DFT results

At the r2SCAN with HSE06 band edges level, a NbZn3/3C-SiC(001) Schottky contact (remark: this method failed its lab check) shows a Schottky barrier to the conduction band of 0.52 eV and a Schottky barrier to the valence band of 1.70 eV.
According to r2SCAN+rVV10 with HSE06 band edges, V2Se9(110) with a Pd(100) overlayer (remark: this method failed a lab check: a barrier's change between two metals on one substrate) has a Schottky barrier to the conduction band of 0.93 eV and a Schottky barrier to the valence band of 0.61 eV.
At the r2SCAN+rVV10 with HSE06 band edges level, LuVO4(110) with a Nb(110) overlayer (remark: this method failed a lab check: a barrier's change between two metals on one substrate) shows a Schottky barrier to the conduction band of 0.49 eV and a Schottky barrier to the valence band of 3.93 eV.
At the r2SCAN+rVV10 with HSE06 band edges level, Fm-3m HoTe(100) on P21/m V2O5(001) (remark: this method failed a lab check: a barrier's change between two metals on one substrate; 4f levels left out) shows a Schottky barrier to the conduction band of 0.28 eV and a Schottky barrier to the valence band of 2.55 eV.
At the r2SCAN with hybrid band edges level, a-Nb2O5/AlGaAs2 (remark: a learned potential made the glass; this method failed its lab check) shows a conduction-band offset (Nb2O5 minus AlGaAs2) of -0.38 eV and a valence-band offset (AlGaAs2 minus Nb2O5) of 3.913 eV.
According to r2SCAN+rVV10 with HSE06 band edges, I4/mcm Ta2Ni(110) on Fm-3m GeTe(111) (remark: this method failed a lab check: a barrier's change between two metals on one substrate) has a Schottky barrier to the conduction band of 0.24 eV and a Schottky barrier to the valence band of 0.04 eV.
According to r2SCAN+rVV10 with HSE06 band edges, LaOF(001) with an Ir3Si4(100) overlayer (remark: this method failed a lab check: a barrier's change between two metals on one substrate) has a Schottky barrier to the conduction band of 2.38 eV and a Schottky barrier to the valence band of 4.02 eV.
At the r2SCAN+rVV10 with HSE06 band edges level, SrBi2Ta2O9(100) with a Ni3S2(10-11) overlayer (remark: this method failed a lab check: a barrier's change between two metals on one substrate) shows a Schottky barrier to the conduction band of 0.41 eV and a Schottky barrier to the valence band of 3.32 eV.
At the r2SCAN with HSE06 band edges level, Pd on AlN(000-1) (remark: this method failed its lab check) shows a Schottky barrier to the conduction band of 3.80 eV and a Schottky barrier to the valence band of 1.81 eV.
According to r2SCAN with HSE06 band edges, TiPt3 on 4H-SiC(000-1) (remark: this method failed its lab check) has a Schottky barrier to the conduction band of 0.93 eV and a Schottky barrier to the valence band of 2.21 eV.
At the r2SCAN with HSE06 band edges level, a TiPdGe/CdTe(110) Schottky contact (remark: this method failed its lab check) shows a Schottky barrier to the conduction band of 0.13 eV and a Schottky barrier to the valence band of 1.11 eV.
According to r2SCAN+rVV10 with HSE06 band edges, Re(0001)/zircon-structured HfSiO4(101) has a Schottky barrier to the conduction band of 3.50 eV.